HSE06 on r2SCAN geometries run on amorphous Ga-Zn oxide (Ga:Zn = 1:2), O atom (bonded to 2 Ga and 1 Zn; 2.46 Å from the defect) at an O vacancy with one H 3.9 Å away (charge -1; as H on metal; the missing O was bonded to 1 Ga and 3 Zn; the metals nearest to the vacant site are Zn at 1.5 Å, Zn at 1.6 Å, Zn at 1.8 Å, Zn at 2.0 Å and Zn at 3.3 Å) (remark: such values missed their lab check; a learned potential made the glass; metals trap two of the electrons, and in HSE06 such forms are almost never as stable as charge +1) finished: ¹⁷O NMR quadrupolar coupling parameter C_Q = -4.74 MHz
ωB97X-D3(BJ) run on gas-phase reaction Rh(hfac)(CO) + HCl → RhH(hfac)Cl(CO), hfac: hexafluoroacetylacetonate finished: Hirshfeld charge of Rh in the first reactant = 0.31 e, r(Cl-H) for the reacting bond of reactant 2 = 1.28 Å, Mayer bond order (MBO) of the reactive Cl–H bond in the second reactant = 0.99, Hirshfeld (stockholder) charge of chlorine in the second reactant = -0.13 e
ωB97M-V/SMD//B3LYP-D4 run on the aqueous cleavage of the Al-N bond of Al(OH)2(H2O)-NHAl(OH)2(H2O) (a cluster model of AlN) by H3PO4, 3 further explicit waters, etchant at 1 mol/L, a path on which the metal first binds the new group (remark: this method missed its lab check; the change with temperature is unreliable; the metal has fewer neighbors than in many solids, so may react far more easily than its film; the metal may hold too few waters; ωB97M-V's barriers on metals are below measured ones; forms with a further bridge, which can be much lower, were left out) finished: log10 of the Eyring rate constant per bond (s⁻¹) at 80 °C and 1 M etchant = 4.3, log10 of the Eyring rate constant per bond (s⁻¹) at 160 °C and 1 M etchant = 6.0
r2SCAN+rVV10 run on initially bare β-Si3N4(10-10), after adsorbing 1.5 HBr per nm², 1.32 nm² cell (remark: a rebuilt layer, which a real surface needn't reach) finished: mean Bader charge before modification of surface N bonded to 1 H of the added atoms = -2.28 e, avg. Bader partial charge, surface N carrying 1 added H, after modification = -2.04 e, average initial length of the N–Si back bonds left unbroken by the modification, for surface N atoms that bond to 1 added H = 1.614 Å, avg. N-Si back bond length, modified surface, intact bonds, surface N with 1 added H = 1.690 Å
BEEF-vdW on rev-vdW-DF2 geometries run on bare Ru(0001), ordered monolayer of the carboxylic acid C8H8O2 (R-COOH → RCOO* + ½ H2, R = benzyl), 3.17 molecules per nm², 1 per cell (remark: not checked against measurements) finished: monolayer formation energy per molecule from the uncoated substrate and the vapor (negative values favorable) = -1.30 eV, work function Φ of the uncoated substrate = 5.23 eV
DFT (r2SCAN) run on Sn-substituted InAlP2 (P-4m2, 6.25% of In atoms replaced, dopant density 6.8×10²⁰ cm⁻³), ordered alloy host, periodically repeated neutral impurities of -42m point symmetry, r2SCAN lattice of the dopant-free host (remark: not checked against measurements) finished: average Sn nearest-neighbor distance = 2.578 Å, deviation of the tin position from the ideal site = 0.00 Å, net magnetic moment per dopant = 0.62 μ_B, average bond length of the replaced host atom before doping = 2.538 Å
r2SCAN molecular dynamics run on initially bare TiN(100), then modified (N replaced by O: 1.4 per nm²), recoil ejection of Ti from the surface, kick along the outward normal to the Ti atom, which has 4 Ti-N and 1 Ti-O bonds to the surface and lies 0.20 Å below the highest atom, 0.71 nm² cell at 0 K, one trajectory after a recoil of 8.854 eV finished: atomic-sphere magnetic moment of the Ti at t = 106.56 fs = 2.47 μ_B, atomic-sphere magnetic moment of the Ti at t = 137.43 fs = 2.50 μ_B
ωB97M-V//ωB97X-D3(BJ) run on gaseous Sb(SMe)2, name: bis(methanethiolato)antimony (remark: not checked against measurements) finished: electron affinity E(optimized neutral) − E(optimized anion) = 1.80 eV
HSE06 on r2SCAN geometries run on amorphous Ga-Zn-O with Ga:Zn = 5:1, O atom (bonded to 3 Ga; to 2 Ga without the defect; 3.01 Å from the defect) at an O vacancy (charge 0; the missing O was bonded to 3 Ga; nearest metals Ga at 1.3 Å, Ga at 1.4 Å, Ga at 3.0 Å, Ga at 3.2 Å and Ga at 3.5 Å) (remark: such values missed their lab check; a learned potential made the glass; includes a lasting rearrangement of the glass) finished: ¹⁷O NMR quadrupolar coupling parameter C_Q = 6.25 MHz
DFT (r2SCAN) run on C-type Sc2O3, (Mg_Sc–Zr_Sc) defect complex, ground-state structure at each charge state q (remark: the pair may not be bound; not checked against measurements) finished: relaxation volume in charge state -2 with the Fermi level at the valence band maximum = 5.5 Å³, ΔV_rel (q = -2, E_F = E_C) = 2.8 Å³, minimum dE_f/dε over defect orientations for biaxial tensile strain in the (001) plane, q = -2, E_F at the VBM = -71 meV/%, (dE_f/dε_∥)_max over orientations, (001) biaxial strain, tension positive, q = -2, E_F = E_VBM = -66 meV/%, minimum ∂E_form/∂ε over orientations, uniaxial tension along [110] with lateral relaxation, charge state -2, Fermi level at E_v = -42 meV/%, upper limit over orientations of the formation energy vs. tensile strain slope, uniaxial stress along [110], charge -2, Fermi energy at the valence band edge = -9 meV/%
G0W0@ωB97X-D3(BJ)//ωB97X-D3(BJ) run on gaseous ZnEt(OiPr), name: ethyl(isopropoxo)zinc (remark: not checked against measurements) finished: BE of occupied level 8 (levels counted from the highest, degeneracies grouped) = 13.8 eV, BE of occupied level 9 (levels counted from the highest, degeneracies grouped) = 14.5 eV, BE of occupied level 10 (levels counted from the highest, degeneracies grouped) = 14.9 eV, BE of occupied level 11 (levels counted from the highest, degeneracies grouped) = 15.1 eV, BE of occupied level 12 (levels counted from the highest, degeneracies grouped) = 15.8 eV, BE of occupied level 13 (levels counted from the highest, degeneracies grouped) = 16.8 eV
HSE06 ΔSCF run on model 2 of the GeO2/Ge(001) interface, added F atom (bonded to 1 Ge at 1.73 Å; 2.5 Å into the amorphous GeO2 from the interface) at a Ge dangling bond (backed by two O and one Ge) with added F (charge 0; 1.7 Å into the amorphous GeO2 from the interface) in a stack (remark: atoms' shifts narrowly missed their lab check; one small model of the interface) finished: F 1s BE (vs. Ge VBM, calibrated to one measured peak) = 684.21 eV
harmonic transition-state theory on r2SCAN+rVV10//rev-vdW-DF2 run on the reaction NH2* → NH* + H* on Si-terminated HfSi(210) (axes b < c < a) (remark: the same calculation in rev-vdW-DF2 missed its lab check on barriers) finished: log10 of the rate constant of the forward reaction in s⁻¹ at 200 °C = 3.6, log10 of the rate constant of the forward reaction in s⁻¹ at 300 °C = 5.2, log10 of the rate constant of the forward reaction in s⁻¹ at 400 °C = 6.4, log10 of the reverse reaction rate per site in s⁻¹ at unit coverages and 300 °C = -0.6
DFT (r2SCAN) run on bulk GaSb (F-43m) in which 3.12% of the gallium sites are occupied by tin (impurity density 5.5×10²⁰ cm⁻³), neutral dopants in a periodic supercell, lattice constants fixed at the undoped r2SCAN+rVV10 values, without SOC (remark: not checked against measurements) finished: electron–dopant scattering potential (rms matrix element × cell volume) for states 0.89 Å⁻¹ apart and 0.14 eV from the band edge = 30 eV Å³
r2SCAN on r2SCAN+rVV10 geometries run on bare Ir(111) surface, C atom (bonded to H and 2 C, and to Ir of the surface; C-C 1.44 to 1.48 Å, C-surface Ir 2.23 Å) of intact adsorbed RuCp2, 0.98 nm⁻² coverage (remark: partly dissociated, with a bond stretched by over 18%; at best metastable, as a reacted form is lower) finished: Q_Bader of C (ground state) = -0.13 e, final-state Bader charge of C, including the core-hole charge = -1.15 e, adsorbate's uptake of Bader electrons in response to core ionisation (overstates the charge transfer) = 0.91
r2SCAN on r2SCAN+rVV10 geometries run on bare Cu(111) surface, C atom (in CH3; bonded to 3 H, and to 3 Cu of the surface) of reacted CdMe2 (split into CH3Cd (on Cu) and CH3 (on Cu)), 1.14 nm⁻² coverage (remark: other products may be lower) finished: Q_Bader of C (ground state) = -0.39 e, final-state Bader charge of C, including the core-hole charge = -1.22 e, adsorbate's uptake of Bader electrons in response to core ionisation (overstates the charge transfer) = 0.66